Crystal, Symmetry, Case, Functional, Remark, Result
monoclinic HfO2, -, nitrogen interstitial paired with hafnium-site titanium, HSE06, Ti_Hf–N_i can rearrange into a lower defect, metastable transition level above valence band (-1/-2) 4.10 eV; metastable transition level below conduction band (-1/-2) 1.58 eV
monoclinic ZrO2, P21/c, Ga on Zr's site next to N on O's site, r2SCAN, -, metastable transition level above valence band (+2/+1) 1.85 eV; metastable transition level above valence band (+1/0) 1.42 eV; metastable transition level above valence band (0/-1) 1.68 eV; metastable transition level above valence band (-1/-2) 1.43 eV